Computed values

At the LDA on r2SCAN+rVV10 geometries level, a slab model of the tetragonal HfO2 (110) surface (P42/nmc, free-standing, 4 cation layers) (indexed with a = 3.6 Å, b = 3.6 Å, c = 5.2 Å, coverage of 2 H2O per 26 Å² on each surface) (remark: the same calculation in r2SCAN+rVV10 missed its lab check) shows a surface energy (mean of both faces, relative to the crystal and free H2O at 0 K) of -0.68 J/m².
At the PBEsol on r2SCAN+rVV10 geometries level, a slab model of the monoclinic ZrO2 (111) surface (P21/c, free-standing, 8 cation layers) (after in-plane lattice relaxation, areas referred to the as-cut slab, bare surfaces) (remark: not checked against measurements) shows a surface energy (mean of both faces) of 1.24 J/m², an energy relative to the bulk monoclinic (P21/c) phase of 238.0 meV per cation and a magnitude of the difference between its faces' vacuum levels of 0.00 eV.
At the PBEsol on r2SCAN+rVV10 geometries level, a slab model of the tetragonal Hf0.5Zr0.5O2 (101) surface (P42/nmc, free-standing, 6 cation layers) (pristine surface, alternating planes of hafnium and zirconium, indexed using lattice parameters 3.6, 3.6 and 5.2 Å) (remark: not checked against measurements) shows a surface energy (mean of both faces) of 1.22 J/m², an energy relative to the bulk monoclinic (P21/c) phase of 392.1 meV per cation, an energy of the crystal that it was cut from relative to the bulk monoclinic (P21/c) phase of 106.6 meV per cation and a magnitude of the difference between its faces' vacuum levels of 0.02 eV.
According to PBEsol on r2SCAN+rVV10 geometries, a free-standing rutile (P42/mnm) TiO2(101) slab with 4 cation layers (nothing adsorbed on either face) (remark: not checked against measurements) has a surface energy (mean of both faces) of 1.10 J/m² and a magnitude of the difference between its faces' vacuum levels of 0.00 eV.